Computed values

Crystal & Symmetry & Functional & Remark & Mixing enthalpy with respect to Pm$\bar{3}$m TiCu$_{3}$ and Pm$\bar{3}$m TiCo$_{3}$ [meV per atom] \\
\hline
Ti$_{2}$Co$_{5}$Cu & I4/mmm, no. 139 & r2SCAN & doubtful: the cell and its end members may not have kept one structure & -19.55 \\